DFT results

crystal  space group  case  method  remark  result  experiment
AuLuO2  R-3m  -  r²SCAN  -  V/N 15.6 Å³/atom  -
HfRb2F6  P-3m1  -  r²SCAN  -  static dielectric constant 7.6  -
wolframite-type TaGaO4  -  -  r²SCAN  -  DOS effective mass of electrons m_de 1.67 m_0; smallest principal value of the conduction-band effective mass tensor 0.63 m_0; electron effective mass in the heaviest direction 1.68 m_0; vertical energy gap from the conduction band edge to the next band up 0.38 eV; density of states effective mass of holes m_dh 7.37 m_0; m_h* along the lightest direction 1.85 m_0  -
shandite-type SnInCo3S2  -  -  r²SCAN  -  ρ_calc 7.32 g/cm^3; ΔE vs. competing phases 34 meV atom⁻¹; cohesive energy 4.01 eV per atom  -
NbSnS2  P-6m2  -  GGA-PBEsol  -  electrical resistivity at 300 K 25.1 μΩ-cm  -
Na2PtSe2  Cmc21  -  r²SCAN, of the electrons alone, at long wavelengths  -  refr. index 2.568  -
BiAgRb2Cl6  Fm-3m  -  HSE  -  calculated smallest direct gap 3.83 eV  -
AlNaGe  P4/nmm  -  r²SCAN+rVV10  -  ΔH_f -0.26 eV per atom  -
Os2Pa  Fd-3m  -  r²SCAN  -  signed spin polarisation of the current (majority +, minority −) 0.0 %; lowest plasma frequency ω_p along any direction 3.80 eV; plasma frequency maximized over polarization directions 3.80 eV; ρλ figure of merit 8.4 10⁻¹⁶ Ω m²; best-axis ρλ product 8.4 10⁻¹⁶ Ω m²; ρ_0λ along the worst transport axis 8.4 10⁻¹⁶ Ω m²  -
rhombohedral K2Sn2O3  R-3m  gap: HSE06, wavelength: 589, thickness: 500  an independent-particle absorption spectrum (r²SCAN+rVV10, shifted to HSE06's gap)  -  calculated absorption onset offset E_onset − E_g 0.02 eV; polarization anisotropy of the absorption onset 0.91 eV; α(589 nm) 5.49 per μm; photovoltaic efficiency limit for an absorber thickness of 500 nm 28.9 %; real part of the complex refractive index at 589 nm 2.37; Δn at 589 nm 0.320  -
ReSbO6  R-3  -  r²SCAN, of the electrons alone, at long wavelengths  -  refr. index 2.468; optical birefringence 0.057  -
Tl2Ba  P6_3/mmc  -  r²SCAN+rVV10  -  solar absorptance of a flat surface 39 %; plasmonic figure of merit −ε′/ε″ at 633 nm 0.46; reflectance (633 nm) 68 %; luminous transmittance in daylight (10 nm film) 24 %; difference in reflectivity between polarization directions at a wavelength of 633 nm 12 points; second-largest principal plasma energy ħω_p as a fraction of the largest 1  -
Na2KSb  Fm-3m  -  r²SCAN  -  V/N 28.7 Å³/atom  -
AgIF4  I4/mcm  -  r²SCAN+rVV10  -  total magnetic moment per atom 0.00 Bohr magnetons per atom  -
AgRbTe  Pmma  -  r²SCAN+rVV10  -  calculated smallest direct gap 1.55 eV  -
MgPt2Be  P4/mmm  -  phonons alone in r²SCAN, at 300 K  -  r2SCAN electron mean free path at 300 K 29.7 nm  -
Ga8CuPt3  Pm-3m  -  r²SCAN  -  V/N 17.0 Å³/atom  -
ScAgTl2Cl6  C2/m  -  DD-RSH-CAM with spin-orbit coupling  -  calculated energy band gap 5.67 eV  -
MoKAsO6  P312  gap: G0W0, wavelength: 589, thickness: 500  r²SCAN with independent particles and G0W0's gap, where absorption reaches 1 per μm  by direct transitions alone, 0.44 eV above the indirect gap  optical absorption edge taken at α = 1 μm⁻¹ 3.87 eV  -
ZnBe2Cl6  Ibam  -  r²SCAN, of the electrons alone, at long wavelengths  -  optical birefringence 0.114; refr. index 1.631  -
Ti3Ba2O8  P4bm  -  r²SCAN  -  V/N 16.6 Å³/atom  -
Sr2P2S6  P2_1/c  -  r²SCAN+rVV10  -  ρ_calc 3.02 g/cm^3; ΔE vs. competing phases -75 meV atom⁻¹; cohesive energy 4.29 eV per atom  -
InTe  Cmc2_1  -  r²SCAN  -  ρ_calc 5.31 g/cm^3; ΔE vs. competing phases 49 meV atom⁻¹; cohesive energy 2.77 eV per atom  InTe (tetragonal, I4/mcm): density = 6.29 g/cm³
Al2Be3Na2F14  P1  -  r²SCAN+rVV10  -  ΔH_f -3.53 eV per atom  -
AlGaMgSe4  I-4  -  r²SCAN+rVV10  -  V/N 25.1 Å³/atom  -
Tc2Y3Ge3  Cmcm  -  GGA-PBEsol  -  V/N 19.8 Å³/atom  -
PbBaBr2F2  P4mm  -  HSE  -  calculated energy band gap 4.37 eV  -
NaAsS2  P2_1/c  -  r²SCAN+rVV10  -  total magnetic moment per atom 0.00 Bohr magnetons per atom  -
Ti2NaSbO6  R3  -  r²SCAN  -  ΔH_f -2.62 eV per atom  -
TaScS4  P2/c  -  r²SCAN+rVV10  -  ΔH_f -1.45 eV per atom  -
W2O2BrCl3  Cm  -  r²SCAN+rVV10  -  V/N 19.5 Å³/atom  -
NiZnF6  R-3  -  r²SCAN+U  -  ρ_calc 4.47 g/cm^3; ΔE vs. competing phases -61 meV atom⁻¹  -